Computed values

| Compound | Symmetry | Case | Method | Remark | Maximum zone-center phonon frequency (no LO-TO splitting) [cm⁻¹] |
|---|---|---|---|---|---|
| ScPt2Sn | Cmcm | - | MACE-MPA-0 (machine-learned potential) | without LO-TO splitting | 202 |
| ScMnCu2 | P4/mmm | - | MACE-MPA-0 (machine-learned potential) | doubtful: it relaxed to a cell whose proportions differ from the given one's by over 8%; without LO-TO splitting | 223 |
| SbO2IF8 | P21/c | at 8 GPa | HSE06+D3(BJ) | without LO-TO splitting | 914 |
| Ti4AlC2Se | P-6m2 | - | PET-MAD-S 1.6 (machine-learned potential) | without LO-TO splitting | 599 |